At the PET-OMat-S (machine-learned potential) level, Sc2Cu (I4/mmm) shows an elastic constant C44 of 45.37 GPa, a Poisson's ratio (Hill average) of 0.295, a longitudinal speed of sound in a polycrystal of 5.000 km/s, a transverse speed of sound in a polycrystal of 2.695 km/s and an elastic Debye temperature of 330.6 K. At the SevenNet-0 (machine-learned potential) level, Cs₂GaH₄F (P4/mmm) shows an elastic constant C44 of 10.54 GPa, a Poisson's ratio (Hill average) of 0.245, a longitudinal speed of sound in a polycrystal of 2.932 km/s, a transverse speed of sound in a polycrystal of 1.703 km/s and an elastic Debye temperature of 201.1 K.